Q: What does r2SCAN give for monoclinic Hf3NiAl8 [C2/m, no. 12]?
A: The theoretical density is 6.92 g cm⁻³, the energy relative to competing phases is 57 meV/atom, the E_coh per atom is 4.84 eV atom⁻¹ and the density of states at the Fermi level is 0.30 per eV per atom.

Task: estimate the r2SCAN+rVV10 result for triclinic Cd4AuAl(BF4)4F12 [P-1, no. 2].
Answer: theoretical density 4.60 g cm⁻³, energy relative to competing phases 32 meV/atom and E_coh per atom 4.28 eV atom⁻¹

Task: estimate the r2SCAN result for Ca4AgTe5 [P3m1].
Answer: theoretical density 4.64 g cm⁻³, E_coh per atom 3.72 eV atom⁻¹ and density of states at the Fermi level 0.431 per eV per atom

Q: What does r2SCAN give for trigonal Ti7InAl2B8Sb [P3m1, no. 156]?
A: The theoretical density is 4.97 g cm⁻³, the energy relative to competing phases is 75 meV/atom, the E_coh per atom is 5.77 eV atom⁻¹ and the density of states at the Fermi level is 0.27 per eV per atom.

Q: What does r2SCAN+rVV10 give for tetragonal HfZrAuGe3Te [P4/nmm, no. 129] (nonmagnetic calculation)?
A: The theoretical density is 9.97 g cm⁻³, the E_coh per atom is 5.04 eV atom⁻¹ and the density of states at the Fermi level is 0.265 per eV per atom.

Q: What does r2SCAN give for hexagonal Sc3B4Sb [P-6m2, no. 187]?
A: The theoretical density is 4.79 g cm⁻³, the energy relative to competing phases is 129 meV/atom, the E_coh per atom is 5.75 eV atom⁻¹ and the density of states at the Fermi level is 0.34 per eV per atom.

Q: What does r2SCAN give for monoclinic Sr23SiO24 [Pm, no. 6]?
A: The theoretical density is 4.90 g cm⁻³, the energy relative to competing phases is 73 meV/atom and the E_coh per atom is 5.28 eV atom⁻¹.

Q: What does HSE06+D3 give for YTi6S13Cl [R3]?
A: The theoretical density is 3.13 g cm⁻³ and the energy relative to competing phases is 122 meV/atom.

Q: What does r2SCAN give for cubic LiCo4P12 [Im-3, no. 204]?
A: The theoretical density is 4.43 g cm⁻³, the energy relative to competing phases is 42 meV/atom, the E_coh per atom is 4.09 eV atom⁻¹ and the density of states at the Fermi level is 0.31 per eV per atom.

Q: What does r2SCAN give for rhombohedral CsCe12O24 [R-3, no. 148]?
A: The theoretical density is 6.72 g cm⁻³, the energy relative to competing phases is 101 meV/atom, the E_coh per atom is 6.68 eV atom⁻¹ and the density of states at the Fermi level is 0.50 per eV per atom.

Q: What does r2SCAN give for rhombohedral Ni2Sn4Te [R-3m, no. 166]?
A: The theoretical density is 7.46 g cm⁻³, the energy relative to competing phases is 107 meV/atom, the E_coh per atom is 3.61 eV atom⁻¹ and the density of states at the Fermi level is 0.52 per eV per atom.

Task: estimate the r2SCAN+rVV10 result for orthorhombic palladium diselenide.
Answer: theoretical density 6.69 g cm⁻³, energy relative to competing phases 9 meV/atom and E_coh per atom 3.60 eV atom⁻¹
Experimentally, it has a density of 6.77 g/cm³ (distorted pyrite-type orthorhombic).

Q: What does r2SCAN give for triclinic LiBaAl3N4 [P-1, no. 2]?
A: The theoretical density is 4.30 g cm⁻³, the energy relative to competing phases is 25 meV/atom and the E_coh per atom is 5.02 eV atom⁻¹.

Q: What does r2SCAN+rVV10 give for rhombohedral PtTe [R-3m, no. 166]?
A: The theoretical density is 11.26 g cm⁻³, the energy relative to competing phases is 154 meV/atom, the E_coh per atom is 4.53 eV atom⁻¹ and the density of states at the Fermi level is 0.49 per eV per atom.

Q: What does r2SCAN give for rhombohedral U2Ta4Al7 [R-3m, no. 166]?
A: The theoretical density is 10.10 g cm⁻³, the energy relative to competing phases is 14 meV/atom, the E_coh per atom is 5.51 eV atom⁻¹ and the density of states at the Fermi level is 0.55 per eV per atom.

Q: What does r2SCAN give for ZnHfTa2O8 [C2/c]?
A: The theoretical density is 8.79 g cm⁻³, the energy relative to competing phases is -4 meV/atom and the E_coh per atom is 6.92 eV atom⁻¹.